[HSE06] weberite (Na₂MgAlF₇), neutral missing F atom (v_F) (next to 2 Mg), 44-atom simulation cell, with respect to the elemental phases: defect formation enthalpy ΔHf = 6.8 eV